Simulation summary

formula  symmetry  system  functional  work function [eV]
Ba2MgSn6 (10-10) surface  P-3m1, #164  6.0 Å thick  DFT-PBEsol  3.27
Sn3AsTe2  -  (110)-oriented slab, ~12 Å thick, indexed on the ordered crystal's axes  DFT-HSE06  4.47
WPtAu (100) surface  P4/nmm, #129  6.9 Å thick  TM  4.82
Pt2NiSi4 (11-20) surface  R-3m, #166  5.7 Å thick  DFT-r2SCAN  4.92
Co2ZnSi (110) surface  P4/mmm, #123  3.8 Å thick  optPBE-vdW  4.92
Sc3Cu3SiGe2  P-62m  (10-10) surface, 22.2 Å film  vdW-DF3-opt2  3.44
MoNiP (001) surface  Pnma, #62  10.4 Å thick  DFT-PBEsol  4.13
La4CoTe2  I4/mmm  (100) surface, 4.8 Å film  r2SCAN+rVV10  2.88